First-principles data

Al2PdAg in Fm-3m, #225; r²SCAN; enthalpy of formation -0.45 eV/atom
GaNi2Pt in I-4m2, #119; MACE-MPA-0 (machine-learned potential); enthalpy of formation -0.37 eV/atom
Au2Pd3La in P6/mmm, #191; WC (remark: doubtful: it includes the strain energy of another functional's geometry); enthalpy of formation -0.58 eV/atom
CdCu2SiO3Se in Cm, #8; HSE06 (remark: doubtful: it includes the strain energy of another functional's geometry); enthalpy of formation -1.18 eV/atom
Ga2B4As3Sb3 in P3m1, #156; HSE06; enthalpy of formation 0.07 eV/atom
MgLaAl2 in P4/mmm; rev-vdW-DF2; enthalpy of formation -0.27 eV/atom
CsLiI2 in P4/nmm; MS0; enthalpy of formation -1.59 eV/atom
GaCuIr2 in Fm-3m, #225; MS0; enthalpy of formation -0.11 eV/atom
GaAlIn4P2Sb4 in P1, #1; HSE06; enthalpy of formation -0.27 eV/atom
Zn2La3Sr in P4/mmm, #123; revTPSS (remark: doubtful: it includes the strain energy of another functional's geometry); enthalpy of formation -0.12 eV/atom
LaPt2Si in R-3m; BLYP+SOC (remark: doubtful: it includes the strain energy of another functional's geometry); enthalpy of formation -0.94 eV/atom
MgOBr in C2/m, #12; MACE-MPA-0+D3(BJ) (machine-learned potential); enthalpy of formation -1.78 eV/atom